| compound | space group | theory | result |
|---|---|---|---|
| ScMgSb | P4/nmm | r²SCAN | plasma frequency 2.79 eV; v$_F$,rms 3.72 ×10⁵ m/s; ρλ 25.8 ×10⁻¹⁶ Ω m²; lowest plasma frequency ω$_p$ 1.85 eV; highest plasma frequency ω$_p$ in any direction 3.16 eV; ρλ product along the best axis 21.4 ×10⁻¹⁶ Ω m² |
| monoclinic Ca$_4$AgBi | #15 | r²SCAN | site-projected magnetic moment of Ag 0.04 Bohr magnetons |
| orthorhombic CsNaZrS$_3$ | #63 | r2SCAN+rVV10 | CBM effective mass 0.66 m0 |
| monoclinic MnTi$_2$O$_5$ | #15 | r2SCAN+U | compression modulus 175 GPa |
| monoclinic Zr$_4$PTe$_4$ | #12 | r2SCAN+rVV10 | ΔH$_f$ -1.24 eV/atom |
| hexagonal Nb$_2$Co$_3$Ge | #194 | r²SCAN | electric field gradient V$_{zz}$ at Nb -4.81 ×10²¹ V/m²; niobium electric field gradient (EFG) asymmetry parameter 0.00; Nb quadrupolar coupling magnitude 37.2 MHz; highest NQR transition frequency for Nb 6.20 MHz; electric field gradient V$_{zz}$ at Co -3.19 ×10²¹ V/m²; cobalt electric field gradient (EFG) asymmetry parameter 0.26 |
| RbOs$_2$O$_6$ beta-pyrochlore | - | r²SCAN | O quadrupolar coupling magnitude 4.53 MHz; highest NQR transition frequency for O 1.33 MHz |
| orthorhombic BaSr$_2$Pd$_2$ | #36 | r2SCAN+rVV10 | unscreened Drude plasma energy 1.98 eV; smallest principal Drude plasma energy ħω_p 1.35 eV; lowest plasmon energy 6.94 eV; −ε$_1$/ε$_2$ at 633 nm 0.22; solar absorptance of an opaque sample 48 %; T$_{lum}$ (film thickness 10 nm) 42 % |
| rhombohedral PuNbO$_6$ | #148 | r2SCAN+U | Pu spin moment magnitude (with SOC) 1.13 Bohr magnetons |
| Ta3AsP6O24 | R3 | r2SCAN with spin–orbit coupling | r2SCAN E$_g$ w/ SOC 2.99 eV |
| Ca5Pd6Sn6 | Im-3m | r²SCAN | V/N 22.9 Å³/atom |
| monoclinic RaSrN$_4$ | #5 | r²SCAN | plasma frequency 1.58 eV; v$_F$,rms 2.40 ×10⁵ m/s; ρλ 60.4 ×10⁻¹⁶ Ω m²; lowest plasma frequency ω$_p$ 0.66 eV; highest plasma frequency ω$_p$ in any direction 1.92 eV; ρλ product along the best axis 34.1 ×10⁻¹⁶ Ω m² |
| orthorhombic Sc$_2$PtCuAl$_4$ | #38 | r²SCAN | optical reflectivity R at 450 nm 49 %; optical reflectivity R at 550 nm 54 %; optical reflectivity R at 633 nm 58 %; optical reflectivity R at 650 nm 58 % |
| triclinic KGd(SO$_4$)$_2$ | #2 | r²SCAN | electric field gradient V$_{zz}$ at K -2.03 ×10²¹ V/m²; potassium electric field gradient (EFG) asymmetry parameter 0.75; K quadrupolar coupling magnitude 2.96 MHz; highest NQR transition frequency for K 1.61 MHz; electric field gradient V$_{zz}$ at Gd 5.59 ×10²¹ V/m²; gadolinium electric field gradient (EFG) asymmetry parameter 0.38 |
| Pd5Ag4 | I4/mmm | r²SCAN | elastic tensor component C$_{11}$ 218 GPa; elastic tensor component C$_{12}$ 86.2 GPa; elastic tensor component C$_{13}$ 128 GPa; elastic tensor component C$_{33}$ 178 GPa; elastic tensor component C$_{44}$ 71.4 GPa; elastic tensor component C$_{66}$ 26.1 GPa |
| tetragonal BaSr$_4$Co$_2$N$_4$ | #130 | r²SCAN | electron DOS mass m$_{de}$ 2.3 m0; electron effective density of states (Nc) at 300 K 8.8e+19 cm⁻³; energy offset of the next same-spin conduction band 0.01 eV; hole density-of-states effective mass 17 m0; VB effective density of states at 300 K 1.8e+21 cm⁻³; E(VB) − E(VB−1) in the spin channel of the valence-band maximum 0.00 eV |
| orthorhombic NbOF$_3$ | #63 | r2SCAN+rVV10 | m*$_e$ (∥ layers) 0.44 m0; electron DOS mass m$_{de}$ 1.8 m0; electron effective density of states (Nc) at 300 K 6.2e+19 cm⁻³; energy separation to the next conduction band 1.19 eV; effective hole mass 1.4 m0; hole mass m$_h$ along the layers 0.95 m0 |
| triclinic Eu$_3$UO$_7$ | #2 | HSE06 | calculated smallest direct band-gap energy E$_g$,dir 0.11 eV |
| GdBiCu2O2Se2 | P4mm | HSE06 | calculated band gap 1.35 eV |
| tetragonal Cd$_2$AuGaTe$_4$ | #121 | HSE06 | calculated band gap 0.88 eV |
| NiFeTe | P-3m1 | r2SCAN+rVV10 | site-projected magnetic moment of Ni 0.47 Bohr magnetons; site-projected magnetic moment of Fe 2.92 Bohr magnetons |
| cubic Ca$_2$RuH$_6$ | #225 | r2SCAN with spin–orbit coupling | spin-orbit splitting energy Δ$_0$ of the valence band 0.15 eV; spin-splitting energy ΔE (VB) 0.00 meV; valence-band spin-splitting strength α$_v$ 0.00 eV Å; energy separation of the spin-split conduction bands 0.00 meV; spin-splitting parameter α of the conduction band 0.00 eV Å |
| tetragonal Mg$_2$ZnIn | #139 | r²SCAN | optical absorption per unit volume of a small spherical particle in water between 400 and 700 nm 6.2 μm²/μm³; optical absorption per unit volume of a small spherical particle in water between 700 and 1350 nm 2.5 μm²/μm³ |
| tetragonal Nb$_2$VSi$_2$ | #127 | r²SCAN | rigidity modulus 131 GPa; E 321 GPa; Poisson coefficient 0.22; ρ 6.47 g/cm³; bulk modulus B 194 GPa; universal anisotropy index (5G_V/G$_R$ + K$_V$/K$_R$ − 6) 0.20 |
| cubic Nb$_3$Cr$_3$N | #227 | r²SCAN | nearest-neighbour Nb–N distance 2.17 Å; Cr–Cr nearest-neighbor distance 2.45 Å |
| Sc6PdZn5 | Cmmm | r²SCAN | ε$_1$ at 633 nm -0.10; imaginary permittivity ε″ at 633 nm 14 |
| tetragonal V$_3$Pd$_{12}$Al | #123 | r²SCAN | nearest-neighbour V–Pd distance 2.72 Å; nearest-neighbour Pd–Al distance 2.74 Å |
| IrPtB | P21/m | r²SCAN | V/N 12.8 Å³/atom |
| orthorhombic NaCuZrS$_3$ | #63 | r²SCAN | dE_g/dP -11.4 meV/GPa; calculated ∂E$_g$/∂(ln V) 0.49 eV; calculated a$_V$ (lowest direct gap) 0.23 eV; bulk modulus B 42.9 GPa |
| monoclinic Bi$_4$GeS$_7$ | #8 | r2SCAN+rVV10 | CBM effective mass 0.27 m0 |
| tetragonal Mg$_8$Bi | #139 | r²SCAN | optical absorption per unit volume of a small spherical particle in water between 400 and 700 nm 9.0 μm²/μm³; optical absorption per unit volume of a small spherical particle in water between 700 and 1350 nm 1.8 μm²/μm³ |
| PaScCd2O6 | R3 | r²SCAN | effective hole mass parallel to the ab plane 5.1 m0; hole effective mass along the c axis 3.3 m0 |